At the mBEEF level, WRhNi4 (F-43m) shows a DOS near EF (about ±0.2 eV) of 0.967 states/eV per atom.

At the DFT-PBEsol level, Ti2TaGe6 (C222) shows a DOS near EF (about ±0.2 eV) of 0.337 states/eV per atom, an isotropic shear modulus μ (Hill approximation) of 110.2 GPa, a polycrystalline Young's modulus (Hill) of 262.6 GPa, a polycrystalline Poisson's ratio ν (Hill average) of 0.191, a speed of sound (longitudinal, polycrystalline) of 5.843 km/s and a transverse elastic wave velocity in the polycrystal of 3.611 km/s.

At the hybrid DFT (HSE06) level, Hf2GaAl3 (R-3m) shows a DOS near EF (about ±0.2 eV) of 0.241 states/eV per atom.

According to DFT-PBEsol, Y3AsBi2 (P-3m1) has a DOS near EF (about ±0.2 eV) of 0.194 states/eV per atom, an isotropic shear modulus μ (Hill approximation) of 37.48 GPa, a polycrystalline Young's modulus (Hill) of 94.67 GPa, a c11 of 111.1 GPa, a c12 of 35.60 GPa and a c13 of 51.34 GPa.